Computed values

MoF4 in P1 was studied in r²SCAN+U+rVV10, where its rate of change of the band gap with pressure equals 1.8 meV/GPa, its calculated dE_g/d ln V equals -0.06 eV, its calculated direct band gap deformation potential ∂Eg,dir/∂ln V equals -0.21 eV, its volume dependence of the magnetic moment, ∂ln m/∂ln V equals 0.04 and its incompressibility K equals 32.5 GPa.
rhombohedral Sc₃CrS₆ in R3̄ was studied in r2SCAN, where its rate of change of the band gap with pressure equals -8.4 meV/GPa, its calculated dE_g/d ln V equals 0.59 eV, its calculated direct band gap deformation potential ∂Eg,dir/∂ln V equals 0.07 eV, its volume dependence of the magnetic moment, ∂ln m/∂ln V equals 0.29 and its incompressibility K equals 70.2 GPa.
cubic BeO in Pm3̄n was studied in r2SCAN, where its rate of change of the band gap with pressure equals 18.8 meV/GPa, its calculated dE_g/d ln V equals -3.39 eV, its calculated direct band gap deformation potential ∂Eg,dir/∂ln V equals -3.39 eV and its incompressibility K equals 180 GPa. Experiment gives BeO (wurtzite, P63mc) a bulk modulus of 220.1 GPa.
Within r²SCAN+U, tetragonal Ba₅Gd₈Co₄O₂₁ in I4/m is found to have a rate of change of the band gap with pressure of -25.3 meV/GPa, a calculated dE_g/d ln V of 3.20 eV, a calculated direct band gap deformation potential ∂Eg,dir/∂ln V of 3.20 eV, a volume dependence of the magnetic moment, ∂ln m/∂ln V of 0.02 and an incompressibility K of 127 GPa.
Within r²SCAN+rVV10, triclinic C₁₁H₁₃ClN₂O in P1̄ is found to have a rate of change of the band gap with pressure of -124 meV/GPa, a calculated dE_g/d ln V of 1.69 eV, a calculated direct band gap deformation potential ∂Eg,dir/∂ln V of 1.67 eV and an incompressibility K of 13.6 GPa.
Within r2SCAN, monoclinic K₄Mo₂O₆S₂·3H₂O in C2/c is found to have a rate of change of the band gap with pressure of -6.9 meV/GPa, a calculated dE_g/d ln V of 0.16 eV, a calculated direct band gap deformation potential ∂Eg,dir/∂ln V of -0.14 eV and an incompressibility K of 23.2 GPa.
KSn(SO4)F in P-1 was studied in r2SCAN, where its rate of change of the band gap with pressure equals -164 meV/GPa, its calculated dE_g/d ln V equals 3.01 eV, its calculated direct band gap deformation potential ∂Eg,dir/∂ln V equals 0.76 eV and its incompressibility K equals 18.4 GPa.
Within r2SCAN, Sr3Al2P4 in C2/c is found to have a rate of change of the band gap with pressure of -35.5 meV/GPa, a calculated dE_g/d ln V of 1.96 eV, a calculated direct band gap deformation potential ∂Eg,dir/∂ln V of 1.96 eV and an incompressibility K of 55.2 GPa.
Ca2ZnAsP in P21/m was studied in r2SCAN, where its rate of change of the band gap with pressure equals -36.7 meV/GPa, its calculated dE_g/d ln V equals 2.06 eV, its calculated direct band gap deformation potential ∂Eg,dir/∂ln V equals 2.06 eV and its incompressibility K equals 56.0 GPa.
Within r2SCAN, monoclinic SrS₃O₁₀ in P2₁/c is found to have a rate of change of the band gap with pressure of 73.4 meV/GPa, a calculated dE_g/d ln V of -1.76 eV, a calculated direct band gap deformation potential ∂Eg,dir/∂ln V of -1.68 eV and an incompressibility K of 24.0 GPa.
Within r2SCAN, α-HfW₂O₈ is found to have a rate of change of the band gap with pressure of 12.4 meV/GPa, a calculated dE_g/d ln V of -1.28 eV, a calculated direct band gap deformation potential ∂Eg,dir/∂ln V of -1.42 eV and an incompressibility K of 103 GPa. Measurements on HfW2O8 (P213) find a bulk modulus of 69 GPa (α, 298 K).
orthorhombic InBr₂ in Pnna was studied in r²SCAN+rVV10, where its rate of change of the band gap with pressure equals -343 meV/GPa, its calculated dE_g/d ln V equals 5.26 eV, its calculated direct band gap deformation potential ∂Eg,dir/∂ln V equals 5.26 eV and its incompressibility K equals 15.4 GPa.
Within r²SCAN+rVV10, orthorhombic BaCaMgBi₂ in Cmc2₁ is found to have a rate of change of the band gap with pressure of -84.7 meV/GPa, a calculated dE_g/d ln V of 2.83 eV, a calculated direct band gap deformation potential ∂Eg,dir/∂ln V of 2.49 eV and an incompressibility K of 33.4 GPa.
tetragonal YCuOTe in P4/nmm was studied in r2SCAN, where its rate of change of the band gap with pressure equals 19.0 meV/GPa, its calculated dE_g/d ln V equals -1.52 eV and its incompressibility K equals 80.3 GPa.
K2FeF5·H2O in C2/c was studied in r²SCAN+U, where its rate of change of the band gap with pressure equals -17.4 meV/GPa, its calculated dE_g/d ln V equals 0.50 eV, its calculated direct band gap deformation potential ∂Eg,dir/∂ln V equals 0.49 eV, its volume dependence of the magnetic moment, ∂ln m/∂ln V equals 0.01 and its incompressibility K equals 28.6 GPa.
Within r²SCAN+U, Mg14ZnVO16 in P4/mmm is found to have a rate of change of the band gap with pressure of 37.6 meV/GPa, a calculated dE_g/d ln V of -6.37 eV, a volume dependence of the magnetic moment, ∂ln m/∂ln V of 0.08 and an incompressibility K of 170 GPa.
BiMgMnO6 in P-1 was studied in r2SCAN, where its rate of change of the band gap with pressure equals 8.7 meV/GPa, its calculated dE_g/d ln V equals -1.03 eV, its calculated direct band gap deformation potential ∂Eg,dir/∂ln V equals -1.24 eV, its volume dependence of the magnetic moment, ∂ln m/∂ln V equals 0.17 and its incompressibility K equals 119 GPa.
Ga2Te3 in P21/c was studied in r²SCAN+rVV10, where its rate of change of the band gap with pressure equals -136 meV/GPa, its calculated dE_g/d ln V equals 2.44 eV, its calculated direct band gap deformation potential ∂Eg,dir/∂ln V equals 2.02 eV and its incompressibility K equals 18.0 GPa.
6-MnP4 in P-1 was studied in r2SCAN, where its rate of change of the band gap with pressure equals 9.9 meV/GPa, its calculated dE_g/d ln V equals -1.42 eV, its calculated direct band gap deformation potential ∂Eg,dir/∂ln V equals -1.77 eV and its incompressibility K equals 144 GPa.
Within r²SCAN+U, rhombohedral ZnCo₃O₇ in R3̄ is found to have a rate of change of the band gap with pressure of -10.2 meV/GPa, a calculated dE_g/d ln V of 1.07 eV, a calculated direct band gap deformation potential ∂Eg,dir/∂ln V of 1.07 eV, a volume dependence of the magnetic moment, ∂ln m/∂ln V of 0.46 and an incompressibility K of 105 GPa.
Within r2SCAN, triclinic SrAuF₆ in P1̄ is found to have a rate of change of the band gap with pressure of 6.1 meV/GPa, a calculated dE_g/d ln V of -0.27 eV, a calculated direct band gap deformation potential ∂Eg,dir/∂ln V of 0.00 eV, a volume dependence of the magnetic moment, ∂ln m/∂ln V of -0.08 and an incompressibility K of 43.7 GPa.
rhombohedral HgAsP in R3m was studied in r²SCAN+rVV10, where its rate of change of the band gap with pressure equals -270 meV/GPa, its calculated dE_g/d ln V equals 6.63 eV, its calculated direct band gap deformation potential ∂Eg,dir/∂ln V equals 1.73 eV and its incompressibility K equals 24.6 GPa.
Within r²SCAN+rVV10, cubic Hg₃Te₂Cl₂ in I2₁3 is found to have a rate of change of the band gap with pressure of -118 meV/GPa, a calculated dE_g/d ln V of 2.93 eV, a calculated direct band gap deformation potential ∂Eg,dir/∂ln V of 2.39 eV and an incompressibility K of 24.9 GPa.
trigonal ZnNiSnF₆ in P312 was studied in r²SCAN+U, where its rate of change of the band gap with pressure equals -61.6 meV/GPa, its calculated dE_g/d ln V equals 4.70 eV, its calculated direct band gap deformation potential ∂Eg,dir/∂ln V equals 4.54 eV, its volume dependence of the magnetic moment, ∂ln m/∂ln V equals 0.00 and its incompressibility K equals 76.3 GPa.
monoclinic Sr₂PtTiO₆ in P2₁/c was studied in r2SCAN, where its rate of change of the band gap with pressure equals 17.5 meV/GPa, its calculated dE_g/d ln V equals -3.30 eV, its calculated direct band gap deformation potential ∂Eg,dir/∂ln V equals -3.28 eV and its incompressibility K equals 188 GPa.
triclinic C₁₆H₂₆Co₂O₄P₂ in P1̄ was studied in r²SCAN+rVV10, where its rate of change of the band gap with pressure equals -1.9 meV/GPa, its calculated dE_g/d ln V equals 0.02 eV, its calculated direct band gap deformation potential ∂Eg,dir/∂ln V equals 0.02 eV and its incompressibility K equals 9.9 GPa.
Within r2SCAN, orthorhombic ordered ZnSn₀.₅Ge₀.₅N₂ in Pmn2₁ is found to have a rate of change of the band gap with pressure of 26.3 meV/GPa, a calculated dE_g/d ln V of -4.44 eV, a calculated direct band gap deformation potential ∂Eg,dir/∂ln V of -4.44 eV and an incompressibility K of 169 GPa.
orthorhombic CsTbCdTe₃ in Cmcm was studied in r²SCAN+rVV10 (remark: 4f levels left out), where its rate of change of the band gap with pressure equals -101 meV/GPa, its calculated dE_g/d ln V equals 2.10 eV, its calculated direct band gap deformation potential ∂Eg,dir/∂ln V equals 1.02 eV and its incompressibility K equals 20.8 GPa.
trigonal Mg₂NiO₃ in P3̄m1 was studied in r²SCAN+U, where its rate of change of the band gap with pressure equals 7.8 meV/GPa, its calculated dE_g/d ln V equals -1.41 eV, its volume dependence of the magnetic moment, ∂ln m/∂ln V equals -0.01 and its incompressibility K equals 181 GPa.
Within r2SCAN, Tutton salt K₂Zn(SeO₄)₂·6H₂O is found to have a rate of change of the band gap with pressure of -26.6 meV/GPa, a calculated dE_g/d ln V of 0.71 eV, a calculated direct band gap deformation potential ∂Eg,dir/∂ln V of -0.60 eV and an incompressibility K of 26.8 GPa.
Within r2SCAN, orthorhombic MgSnN₂ is found to have a rate of change of the band gap with pressure of 29.9 meV/GPa, a calculated dE_g/d ln V of -3.97 eV, a calculated direct band gap deformation potential ∂Eg,dir/∂ln V of -3.97 eV and an incompressibility K of 133 GPa.
Within r²SCAN+rVV10, orthorhombic Bi₃AlS₆ in Cmc2₁ is found to have a rate of change of the band gap with pressure of 28.8 meV/GPa, a calculated dE_g/d ln V of -1.70 eV and an incompressibility K of 59.2 GPa.